Relaxed structures from a DFT study of these cases:
- bulk tetragonal (P4mm) PbZr0.5Ti0.5O3; ordered alloy, stress-free
- bulk fcc Pd; stress-free
- a shorted capacitor of tetragonal (P4mm) PbZr0.5Ti0.5O3 (001) between Pd(001) electrodes; 16 cation planes thick, ending in (Zr,Ti)O2 below and PbO above, ordered alloy, fcc Pd strained to fit the film, single domain

They can include metastable forms, forms that only their symmetry keeps from distorting, and reference structures, such as a clean host or a free molecule. Many lattices were held, and may come from another functional. Learned potentials proposed many of the starting structures, and made any amorphous part.

A periodic stack of film and electrode (48 O, 16 Pb, 20 Pd, 8 Ti and 8 Zr atoms), relaxed in r2SCAN+rVV10 with its third lattice vector free:
100
Lattice="5.6398 0 0 0 5.6398 0 -2.8199 0 44.3615" pbc="T T T"
Pb 0 0 0.025
Pb 2.82 2.82 0.025
O 1.365 1.455 1.578
O 4.275 1.455 1.578
O 1.365 4.185 1.578
O 4.275 4.185 1.578
Zr 2.82 0 1.933
Ti 0 2.82 1.966
O 0 2.82 3.715
O 2.82 0 3.904
Pb 0 0 4.307
Pb 2.82 2.82 4.307
O 1.362 1.458 5.849
O 4.278 1.458 5.849
O 1.362 4.181 5.849
O 4.278 4.181 5.849
Zr 2.82 0 6.193
Ti 0 2.82 6.243
O 0 2.82 7.99
O 2.82 0 8.17
Pb 0 0 8.579
Pb 2.82 2.82 8.579
O 1.362 1.458 10.121
O 4.278 1.458 10.121
O 1.362 4.181 10.121
O 4.278 4.181 10.121
Zr 2.82 0 10.463
Ti 0 2.82 10.516
O 0 2.82 12.263
O 2.82 0 12.441
Pb 0 0 12.851
Pb 2.82 2.82 12.851
O 1.362 1.458 14.393
O 4.278 1.458 14.393
O 1.362 4.181 14.393
O 4.278 4.181 14.393
Zr 2.82 0 14.735
Ti 0 2.82 14.788
O 0 2.82 16.536
O 2.82 0 16.713
Pb 0 0 17.123
Pb 2.82 2.82 17.123
O 1.362 1.458 18.665
O 4.278 1.458 18.665
O 1.362 4.181 18.665
O 4.278 4.181 18.665
Zr 2.82 0 19.007
Ti 0 2.82 19.059
O 0 2.82 20.807
O 2.82 0 20.985
Pb 0 0 21.394
Pb 2.82 2.82 21.394
O -1.362 1.458 22.936
O 1.362 1.458 22.936
O -1.362 4.181 22.936
O 1.362 4.181 22.936
Zr 2.82 0 23.279
Ti 0 2.82 23.33
O 0 2.82 25.078
O 2.82 0 25.254
Pb 0 0 25.668
Pb 2.82 2.82 25.668
O -1.361 1.459 27.209
O 1.361 1.459 27.209
O -1.361 4.181 27.209
O 1.361 4.181 27.209
Zr 2.82 0 27.566
Ti 0 2.82 27.597
O 0 2.82 29.355
O 2.82 0 29.539
Pb 0 0 30.003
Pb 2.82 2.82 30.004
Pd -1.409 1.411 32.102
Pd 1.409 1.411 32.102
Pd -1.409 4.228 32.102
Pd 1.409 4.228 32.102
Pd 0 0 34.015
Pd 2.82 0 33.991
Pd 0 2.82 33.993
Pd 2.82 2.82 34.018
Pd -1.407 1.408 35.878
Pd 1.407 1.408 35.878
Pd -1.407 4.232 35.878
Pd 1.407 4.232 35.878
Pd 0 0 37.748
Pd 2.82 2.82 37.719
Pd 2.82 0 37.753
Pd 0 2.82 37.754
Pd -1.418 1.417 39.671
Pd 1.418 1.417 39.671
Pd -1.418 4.223 39.671
Pd 1.418 4.223 39.671
O -1.462 1.462 41.728
O 1.462 1.462 41.728
O -1.462 4.178 41.728
O 1.462 4.178 41.728
Zr 0 0 42.038
Ti 2.82 2.82 42.117
O 2.82 2.82 43.865
O 0 0 43.984

A periodic stack of film and electrode (48 O, 16 Pb, 20 Pd, 8 Ti and 8 Zr atoms), relaxed in r2SCAN+rVV10 with its third lattice vector free:
100
Lattice="5.6398 0 0 0 5.6398 0 -2.8199 0 43.3234" pbc="T T T"
O 1.332 1.488 1.57
O 4.308 1.488 1.57
O 1.332 4.152 1.57
O 4.308 4.152 1.57
Zr 2.82 0 1.765
Ti 0 2.82 2.049
O 2.82 0 3.828
O 0 2.82 3.799
Pb 0 0 4.22
Pb 2.82 2.82 4.22
O 1.362 1.458 5.812
O 4.278 1.458 5.812
O 1.362 4.181 5.812
O 4.278 4.181 5.812
Zr 2.82 0 6.067
Ti 0 2.82 6.168
O 0 2.82 7.938
O 2.82 0 8.078
Pb 0 0 8.428
Pb 2.82 2.82 8.429
O 1.362 1.458 10.025
O 4.278 1.458 10.025
O 1.362 4.181 10.025
O 4.278 4.181 10.025
Zr 2.82 0 10.299
Ti 0 2.82 10.38
O 0 2.82 12.15
O 2.82 0 12.307
Pb 0 0 12.649
Pb 2.82 2.82 12.649
O 1.362 1.458 14.247
O 4.278 1.458 14.247
O 1.362 4.181 14.247
O 4.278 4.181 14.247
Zr 2.82 0 14.524
Ti 0 2.82 14.602
O 0 2.82 16.372
O 2.82 0 16.532
Pb 0 0 16.873
Pb 2.82 2.82 16.873
O 1.362 1.458 18.473
O 4.278 1.458 18.473
O 1.362 4.181 18.473
O 4.278 4.181 18.473
Zr 2.82 0 18.75
Ti 0 2.82 18.829
O 0 2.82 20.599
O 2.82 0 20.757
Pb 0 0 21.097
Pb 2.82 2.82 21.097
O -1.362 1.458 22.696
O 1.362 1.458 22.696
O -1.362 4.181 22.696
O 1.362 4.181 22.696
Zr 2.82 0 22.973
Ti 0 2.82 23.05
O 0 2.82 24.821
O 2.82 0 24.981
Pb 0 0 25.316
Pb 2.82 2.82 25.316
O -1.36 1.46 26.911
O 1.36 1.46 26.911
O -1.36 4.179 26.911
O 1.36 4.179 26.911
Zr 2.82 0 27.199
Ti 0 2.82 27.266
O 0 2.82 29.046
O 2.82 0 29.202
Pb 0 0 29.494
Pb 2.82 2.82 29.493
O -1.356 1.463 31.017
O 1.356 1.463 31.017
O -1.356 4.177 31.017
O 1.356 4.177 31.017
Ti 0 2.82 31.346
Zr 2.82 0 31.403
Pd -1.391 1.431 33.396
Pd 1.391 1.431 33.396
Pd -1.391 4.209 33.396
Pd 1.391 4.209 33.396
Pd 0 0 35.324
Pd 2.82 0 35.305
Pd 2.82 2.82 35.325
Pd 0 2.82 35.366
Pd -1.405 1.396 37.203
Pd 1.405 1.396 37.203
Pd -1.405 4.244 37.203
Pd 1.405 4.244 37.203
Pd 2.82 0 39.039
Pd 0 2.82 39.036
Pd 2.82 2.82 39.019
Pd 0 0 39.189
Pd -1.416 1.416 40.968
Pd 1.416 1.416 40.968
Pd -1.416 4.223 40.968
Pd 1.416 4.223 40.968
O 2.82 2.82 42.01
O 0 0 42.995
Pb 2.82 0 43.307
Pb 0 2.82 43.307
